Computed values

## hexagonal TaWAl in P-6m2, #187
EAM (force field) results
remark: doubtful: the cell is unstable against strain in DFT
elastic tensor component C11: 237.2 GPa
elastic tensor component C12: 128.4 GPa
elastic tensor component C13: 61.10 GPa
elastic tensor component C33: 337.1 GPa
elastic tensor component C44: -14.71 GPa

## Si, nanosheet
PBE+D3(BJ) results
workfunction: 4.6 eV

## InGaAl4Sb6 in P3m1
PET-OMat-S (machine-learned potential) results
remark: without LO-TO splitting
highest phonon wavenumber at q = 0 (without LO–TO splitting): 316 1/cm

## trigonal SnPtS4 in P-3m1, #164
r2SCAN+rVV10 results
average electron effective mass: 0.41 m_0

## trigonal Al8Se5S3 in P3m1, #156
r2SCAN+D3(BJ) results
theoretical Eg: 1.5 eV

## cubic perovskite TlGeI3
LDA results
K0: 27 GPa

## tetragonal Sr2TiSnO6 in P4/mmm, #123
PBE results
theoretical Eg: 1.8 eV

## V2CSi in R-3m
revTPSS results
remark: doubtful: it includes the strain energy of another functional's geometry
formation energy: -0.5 eV per atom

## CsCl-type CsBr, at 4 GPa
LDA results
hole effective mass (harmonic mean over directions): 0.842 m_0

## rhombohedral CdV2B2O7 in R-3c, #167
PBE+U results
maximum atom-resolved spin moment: 1.880 Bohr magnetons

## Fe5Pd in P-3m1
MACE-MPA-0 (machine-learned potential) results
remark: not the ground state
average volume per atom: 13 Å³/atom

## trigonal GaAl2N3 in P3m1, #156, -1% biaxial strain in the (0001) plane
PBE results
hole effective mass (harmonic mean over directions): 0.699 m_0
elastic strain energy: 3.132 meV atom⁻¹
⟨σ∥⟩ (tension positive): -4.505 GPa

## hexagonal Mn3Ir in P63/mmc, #194, +1.8% shear strain between [1-100] and [0001]
PBE results
average distance from each atom to its closest neighbor: 2.456 Å
minimum distance from Ir to its nearest neighbors: 2.548 Å
longest center-to-vertex distance in the Ir coordination polyhedron: 2.586 Å

## AlB5N6 in Amm2
rev-vdW-DF2 results
a-axis length: 6.607 Å
b: 2.593 Å
c-axis lattice parameter: 13.76 Å
density ρ: 2.325 g/cm3
average distance from each atom to its closest neighbor: 1.476 Å

## monoclinic InGa5Se4S2 in Cm, #8, +3.6% biaxial strain in the (100) plane
PBE+D3(BJ) results
a-axis length: 15.89 Å
b: 3.902 Å
c-axis lattice parameter: 12.24 Å
density ρ: 4.677 g/cm3
average distance from each atom to its closest neighbor: 2.438 Å
minimum distance from In to its nearest neighbors: 2.530 Å

## half-Heusler ZrCoBi, -1.5% uniaxial strain along [001]
r2SCAN0 results
theoretical direct band gap: 3.313 eV

## hexagonal MoB2 in P63/mmc, #194
MACE-MPA-0 (machine-learned potential) results
remark: without LO-TO splitting
highest phonon wavenumber at q = 0 (without LO–TO splitting): 559 1/cm

## Ba2FeNbO6 in P4/mmm, +3.6% uniaxial strain along [001], other dimensions held
PBEsol results
remark: not the ground state
electronic density of states near the Fermi level (within about 0.2 eV): 0.243 states/eV per atom
spin polarization P close to the Fermi level: -49.02 %
maximum atom-resolved spin moment: 3.201 Bohr magnetons
elastic strain energy: 8.119 meV atom⁻¹
uniaxial normal stress (compression negative): 5.120 GPa

## MnFe2Co in C2/m
MEAM (force field) results
K0: 180 GPa

## cubic Li3Sb in Fm-3m, #225, +2.4% biaxial strain in the (111) plane, other dimensions held
PBE results
wavenumber of the lowest-lying optical phonon at the Brillouin zone centre (negative if imaginary): 140.3 1/cm
mean electronic dielectric constant ε∞: 10.34
isotropically averaged refractive index n(λ → ∞): 3.215

## Ru2CTe in Pmn21, +0.8% biaxial strain in the (001) plane
PBE results
average volume per atom: 16 Å³/atom

## tetragonal ScInN2 in P4/mmm, #123, +1% uniaxial strain along [001]
r²SCAN results
wavenumber of the lowest-lying optical phonon at the Brillouin zone centre (negative if imaginary): 158.5 1/cm

## ZrCoAs in P4/nmm
r²SCAN results
electronic density of states near the Fermi level (within about 0.4 eV): 0.698 states/eV per atom
ΔE relative to the F-43m configuration: 711.2 meV atom⁻¹

## triclinic LiBiV4O12 in P-1, #2, at 5 GPa
PBEsol results
theoretical Eg: 1.3 eV